Simulation summary

We ran HSE on SnCd2SiAs4 (I-42m, no. 121) (uniaxial [100] strain of +3.6%) and found that its volume is 26 Å³/atom.
When Ca2Si3GeO10 (P-1, no. 2) is calculated with GGA-PBEsol, the volume is 10 Å³/atom.
We ran AM05 on Cd5ZnS4Se2 (Cm, no. 8) and found that its volume is 25 Å³/atom.
When Zn2Pt2ZrSr (P-3m1, no. 164) is calculated with r²SCAN+SOC, the volume is 21 Å³/atom.